DFT results

Task: estimate the r2SCAN meta-GGA result for the point defect As_N (site 4 of 4) in VW4CN4 in P3m1, #156 (1 in every 16 substituted).
Answer: density of states within about 0.4 eV of the Fermi level 0.334 states/eV per atom

Task: estimate the DFT (PBEsol) result for the point defect V_Ga^{×} in Ba2GaBi5 in I4mm, #107 (32 atoms per supercell).
Answer: density of states within about 0.4 eV of the Fermi level 0.545 states/eV per atom

Task: estimate the r2SCAN+SOC result for Pt4Cu3 in I4/mmm, #139.
Answer: density of states within about 0.4 eV of the Fermi level 0.793 states/eV per atom

Q: What does DFT (PBEsol) give for the point defect V_O^{×} (5-fold site) in K3Mn2O8 in R-3m, #166 (26 atoms per supercell)?
A: The density of states within about 0.4 eV of the Fermi level is 0.419 states/eV per atom, the spin polarisation near the Fermi level is 70.43 %, the net spin moment of the cell is 4 μB and the largest spin moment on one atom is 1.084 μB.

Q: What does r2SCAN meta-GGA give for ScCu9In2 in C2/m?
A: The density of states within about 0.4 eV of the Fermi level is 0.461 states/eV per atom.

Q: What does HSE06 hybrid DFT give for HfZrNb2N4 in P-1, #2?
A: The density of states within about 0.4 eV of the Fermi level is 0.197 states/eV per atom.

Task: estimate the DFT (PBEsol) result for Mg6IrZn in I4/mmm, #139.
Answer: density of states within about 0.4 eV of the Fermi level 0.320 states/eV per atom

Task: estimate the HISS result for the point defect v_C^{×} in Ta3V2CN4 in P-6m2, #187 (40 atoms per supercell).
Answer: density of states within about 0.4 eV of the Fermi level 0.200 states/eV per atom

Task: estimate the GAM result for La5Pb3S in P63/mcm, #193.
Answer: density of states within about 0.4 eV of the Fermi level 1.133 states/eV per atom

Task: estimate the PBEsol+SOC result for α-FeSi2.
Answer: density of states within about 0.4 eV of the Fermi level 0.409 states/eV per atom

Task: estimate the r2SCAN+D3(BJ)-ATM result for the point defect V_Ti^{×} in ZrTi2AgN in P4/mmm, #123 (30 atoms per supercell).
Answer: density of states within about 0.4 eV of the Fermi level 0.788 states/eV per atom

Task: estimate the r2SCAN-L result for V3Ag2SbS6 in P31m.
Answer: density of states within about 0.4 eV of the Fermi level 0.577 states/eV per atom

Task: estimate the DFT (PBEsol) result for the point defect Ta_Sc (3-fold site) in Sc4P3Te in P63/mmc, #194 (doped with 12.5% tantalum).
Answer: density of states within about 0.4 eV of the Fermi level 0.328 states/eV per atom

Task: estimate the HISS result for MgY2Cu2 in P4/mbm, #127.
Answer: density of states within about 0.4 eV of the Fermi level 0.722 states/eV per atom

Task: estimate the DFT (PBEsol) result for Mo4Cr5 in I4/mmm, #139.
Answer: density of states within about 0.4 eV of the Fermi level 0.843 states/eV per atom

Q: What does r2SCAN meta-GGA give for the point defect P_N (next to 3 Mg and 3 Ta) in Mg4Ta3MnN8 in R-3m, #166 (1 in every 16 substituted)?
A: The density of states within about 0.4 eV of the Fermi level is 0.243 states/eV per atom, the spin polarisation near the Fermi level is 30.38 %, the net spin moment of the cell is 9.257 μB and the largest spin moment on one atom is 4.144 μB.

Q: What does DFT (PBEsol) give for the point defect Zn_Cu in Pd7Cu2 in P-31m, #162 (doped with 16.7% zinc)?
A: The density of states within about 0.4 eV of the Fermi level is 1.161 states/eV per atom.

Q: What does optB86b-vdW give for the point defect Ni_Cu in Sc4PtCu2Al in R-3m, #166 (1 in every 8 substituted)?
A: The density of states within about 0.4 eV of the Fermi level is 0.689 states/eV per atom.

Q: What does r2SCAN meta-GGA give for the point defect Pb_Sn in PtCuZn3Sn2 in P63/mmc, #194 (1 in every 12 substituted)?
A: The density of states within about 0.4 eV of the Fermi level is 0.252 states/eV per atom.

Q: What does r2SCAN meta-GGA give for the point defect V_Nb^{×} in NbMo5Pt2 in P-4m2, #115 (32 atoms per supercell)?
A: The density of states within about 0.4 eV of the Fermi level is 0.961 states/eV per atom.

Task: estimate the r2SCAN meta-GGA result for CoNi3Al2 in P4mm, #99.
Answer: density of states within about 0.4 eV of the Fermi level 0.607 states/eV per atom, spin polarisation near the Fermi level -17.02 % and largest spin moment on one atom 1.641 μB

Q: What does DFT (PBEsol) give for the point defect Tl_Al in AuAl in P-31m, #162 (1 in every 18 substituted)?
A: The density of states within about 0.4 eV of the Fermi level is 0.218 states/eV per atom.

Q: What does r2SCAN meta-GGA give for the point defect Rh_Ge in Mn2CoGe in F-43m, #216 (1 in every 8 substituted)?
A: The density of states within about 0.4 eV of the Fermi level is 0.470 states/eV per atom, the spin polarisation near the Fermi level is -3.47 %, the net spin moment of the cell is 67.14 μB and the largest spin moment on one atom is 3.674 μB.

Q: What does BEEF-vdW give for the point defect Si_i^{×} in La8SiBi5 in I-4, #82 (28 atoms per supercell)?
A: The density of states within about 0.4 eV of the Fermi level is 0.850 states/eV per atom.